{"compound": "Sc2ZrN3", "space_group": "P-3m1", "system": "Ti_Zr, 1 out of 4", "method": "BEEF-vdW", "density of states N(E) averaged over approximately EF ± 0.4 eV [states/eV per atom]": 0.211}
{"compound": "YbNi4B", "space_group": "P6/mmm", "system": "Pd_Ni (6-fold site), 1 out of 24", "method": "DFT-PBEsol", "remark": "doubtful: the cells may be in different spin or electronic states, so their differences needn't come from the stated change", "density of states N(E) averaged over approximately EF ± 0.4 eV [states/eV per atom]": 2.861, "total spin magnetic moment of the cell [μB]": 0.405}
{"compound": "Ti2Cu3Al", "space_group": "P6_3/mmc", "system": "Vac_Ti (q = 0), supercell size: 36 atoms", "method": "DFT-PBEsol", "density of states N(E) averaged over approximately EF ± 0.4 eV [states/eV per atom]": 0.904, "spin polarization near EF [%]": 14.87, "total spin magnetic moment of the cell [μB]": 12.66, "largest local spin magnetic moment μ_spin [μB]": 0.953}
{"compound": "Mg2AuAg", "space_group": "Fm-3m", "method": "r²SCAN+D3(BJ)", "density of states N(E) averaged over approximately EF ± 0.4 eV [states/eV per atom]": 0.255}